With HSEsol, we obtain for NTaZr₃ (Pm3̄m, cubic) a DOS near E_F (about ±0.4 eV) of 0.494 states/eV per atom.

With DFT-LDA, we obtain for CF₂Ti₂ MXene a DOS near E_F (about ±0.4 eV) of 0.328 states/eV per atom.

With HSE, we obtain for W substituting for Ca in CaIn₂Pd₄Y (P6̄m2, hexagonal) (1 in 4) a substitution energy of 4.40 eV.

Calculations on a neutral P vacancy (next to 4 Al) in Al₃GaP₄ (Amm2, orthorhombic) (32-atom cell) with TPSS yield a theoretical largest energy gap near the Fermi level of 0.985 eV and a theoretical HOMO-LUMO energy gap ΔE_HL of 0.169 eV.

Calculations on Ge substituting for C in CGaNb₂ MAX phase (P6₃/mmc, hexagonal) (1 in 8) with r²SCAN yield a lattice parameter along the a axis of 3.196 Å, a unit-cell edge length c of 13.53 Å, an average distance from the dopant site to its 6 nearest neighbors of 2.398 Å and an atomic volume change ΔΩ/Ω_0 of 3.612 %.

Calculations on Cr₃CsRb₂Se₆ (Cm, monoclinic) with r2SCANh yield a highest spin moment of any atom of 3.195 μ_B and an energy of mixing ΔE_mix (reference states: RbCrSe₂ and CsCrSe₂, both in space group R3m) of 4.292 meV atom⁻¹.

With GGA-PBEsol, we obtain for CdO₂Rb₂(010) (Pbcn, orthorhombic) (9.5 Å film) a surface energy γ of 0.53 J m⁻².

With optB88-vdW, we obtain for CCrN₂Ti₂(001) (Immm, orthorhombic) (13.3 Å film) a theoretical energy band gap of 0.00 eV.